formula	space group	system	method	surface energy [J/m²]
ThMn4C4	I4/m	(211) surface	r2SCAN	1.56